{"compound": "InGaS3", "space_group": "I4/mcm", "method": "DFT-PBEsol", "formation energy per atom [eV per atom]": -0.19}
{"compound": "strontium bismuth oxide Sr3Bi2O8", "space_group": "R-3m", "method": "DFT-PBEsol", "formation energy per atom [eV per atom]": -1.77}